Computed values

Within r²SCAN+D3(BJ)-ATM+SOC, MgCuSb (space group Pnma) is found to have a near-Fermi-level density of states (DOS, window half-width ≈ 0.4 eV) of 0.111 states/eV per atom.
Within GGA-PBEsol, P substituting for Se (site 2 of 2) in ScInSe2 (space group R3m) (1 in 14) is found to have a near-Fermi-level density of states (DOS, window half-width ≈ 0.4 eV) of 0.139 states/eV per atom.
A boron atom occupying a carbon lattice site (site 7 of 8) in ordered Hf0.5Ti0.5C (space group R3m) (12.5% B doping) was studied in vdW-DF3-opt2, where its near-Fermi-level density of states (DOS, window half-width ≈ 0.4 eV) equals 0.178 states/eV per atom.
Within r2SCAN meta-GGA, TiAl3-type Pd3In (space group I4/mmm) (remark: doubtful: the average over energy may be far from the value at the Fermi level itself, and can even change the other way) is found to have a near-Fermi-level density of states (DOS, window half-width ≈ 0.4 eV) of 0.487 states/eV per atom.
Within HSE06 hybrid DFT, Sn substituting for Ga in WRu2Ga (space group P4/mmm) (1 in 8) is found to have a near-Fermi-level density of states (DOS, window half-width ≈ 0.4 eV) of 0.457 states/eV per atom.
Au substituting for Pd in SrPd4Al8 (space group C2/m) (1 in 8) was studied in optB88-vdW, where its near-Fermi-level density of states (DOS, window half-width ≈ 0.4 eV) equals 0.272 states/eV per atom.
Ni7Ge4 (space group P-6m2) was studied in GGA-PBEsol, where its near-Fermi-level density of states (DOS, window half-width ≈ 0.4 eV) equals 0.542 states/eV per atom.
Within HISS, a zirconium atom occupying an yttrium lattice site (5-fold site) in Y4C5 (space group Pbam) (1/16 substitution) (remark: doubtful: the cells may differ in a second way, such as a distortion that only some of them made, so their differences needn't come from the stated change) is found to have a near-Fermi-level density of states (DOS, window half-width ≈ 0.4 eV) of 0.210 states/eV per atom.
V3Mo5N8 (space group P2/m) was studied in BLYP, where its near-Fermi-level density of states (DOS, window half-width ≈ 0.4 eV) equals 0.389 states/eV per atom.
C substituting for N (site 1 of 7) in Zr2Ti2Cr3N7 (space group R3m) (14.3% C) was studied in WC, where its near-Fermi-level density of states (DOS, window half-width ≈ 0.4 eV) equals 0.442 states/eV per atom, its electron spin polarization in an energy window around EF equals 16.49 %, its net spin magnetic moment per cell equals 6.569 μB and its maximum local spin moment equals 2.357 μB.
Within SCAN+rVV10, Sn3Ge5 (space group Pmm2) is found to have a near-Fermi-level density of states (DOS, window half-width ≈ 0.4 eV) of 0.082 states/eV per atom.
Within DFT-LDA, a neutral In-on-Y antisite (next to 2 In, 3 Te and 10 Y) in Y10In3Te3 (space group P-62m) (32-atom cell) is found to have a near-Fermi-level density of states (DOS, window half-width ≈ 0.4 eV) of 0.792 states/eV per atom.
Within HSE06 hybrid DFT, a neutral vacancy on the tungsten sublattice (site 1 of 2) in TiW3N4 (space group Imm2) (32-atom supercell) is found to have a near-Fermi-level density of states (DOS, window half-width ≈ 0.4 eV) of 0.160 states/eV per atom.
A neutral vacancy on the arsenic sublattice in Ti6AuAs2 (space group P31m) (27-atom supercell) was studied in mBEEF, where its near-Fermi-level density of states (DOS, window half-width ≈ 0.4 eV) equals 0.971 states/eV per atom.
Within GGA-PBEsol, a neutral vacancy on the gallium sublattice in CuZn2GaSe4 (space group R3m) (32-atom supercell) is found to have a near-Fermi-level density of states (DOS, window half-width ≈ 0.4 eV) of 0.299 states/eV per atom.
Within HISS, neutral antisite indium on the antimony sublattice (next to 3 B) in InB4Sb5 (space group Cm) (30-atom supercell) is found to have a near-Fermi-level density of states (DOS, window half-width ≈ 0.4 eV) of 0.107 states/eV per atom.
A neutral vacancy on the zirconium sublattice in Zr2Ti2CrN5 (space group I4/mmm) (50-atom supercell) was studied in WC, where its near-Fermi-level density of states (DOS, window half-width ≈ 0.4 eV) equals 0.352 states/eV per atom, its electron spin polarization in an energy window around EF equals 7.64 %, its net spin magnetic moment per cell equals 14.48 μB and its maximum local spin moment equals 2.677 μB.
Within HSEsol, a niobium atom occupying a silicon lattice site in tetragonal Pt2Si (1/8 substitution) is found to have a near-Fermi-level density of states (DOS, window half-width ≈ 0.4 eV) of 0.226 states/eV per atom.
Zr3Pt2PdZn3 (space group P31m) was studied in HISS, where its near-Fermi-level density of states (DOS, window half-width ≈ 0.4 eV) equals 0.490 states/eV per atom.
Ti3Cu2Al (space group P4/mmm) was studied in DFT-LDA, where its near-Fermi-level density of states (DOS, window half-width ≈ 0.4 eV) equals 1.078 states/eV per atom.
Co7Pt (space group Immm) was studied in GGA-PBEsol, where its near-Fermi-level density of states (DOS, window half-width ≈ 0.4 eV) equals 1.152 states/eV per atom, its electron spin polarization in an energy window around EF equals -60.20 % and its maximum local spin moment equals 1.794 μB.
Sn3Ge5Si4 (space group Pm) was studied in LAK, where its near-Fermi-level density of states (DOS, window half-width ≈ 0.4 eV) equals 0.031 states/eV per atom.
TaNb4Ga3 (space group I4/mcm) was studied in GAM, where its near-Fermi-level density of states (DOS, window half-width ≈ 0.4 eV) equals 0.687 states/eV per atom.
A neutral vacancy on the arsenic sublattice (site 1 of 3) in Ba2Ag6As5 (space group I4/mmm) (26-atom supercell) was studied in r2SCAN meta-GGA, where its near-Fermi-level density of states (DOS, window half-width ≈ 0.4 eV) equals 0.264 states/eV per atom.